1. SiO2 layer on the (110) surface of silicon, Si atom (bonded to 2 O at 1.61 to 1.62 Å and 2 Si at 2.30 to 2.33 Å; bonded to the added O; 1.1 Å into the Si from the interface) at interstitial O (charge 0; 0.7 Å into the Si from the interface) in a stack: r²SCAN ΔSCF on HSE06 geometries (remark: atoms' shifts narrowly missed their lab check; one small model of the interface; the frozen core made Si's shifts 12% too large in test molecules) Si 2p chemical shift relative to the same atom in the absence of the defect 0.49 eV
2. 4H-SiC slab with SiO2-covered polar surfaces, added Si atom (bonded to 4 Si at 2.18 to 2.21 Å; 0.4 Å into the 4H-SiC from the interface at the C face (000-1) of 4H-SiC) at Si on C's site (charge 0; 0.4 Å into the 4H-SiC from the interface at the C face (000-1) of 4H-SiC) in a stack: PBEsol ΔSCF on HSE06 geometries (remark: atoms' shifts narrowly missed their lab check; one small model of the interface; the frozen core made Si's shifts 12% too large in test molecules) Si 2p core-level shift relative to the mean binding energy inside defect-free 4H-SiC -2.34 eV, initial-state part of ΔE_B(Si 2p) w.r.t. the mean E_B of interior sites in 4H-SiC with the defect absent -2.20 eV, Si 2p CLS, final-state part (ref. mean line inside defect-free 4H-SiC) -0.14 eV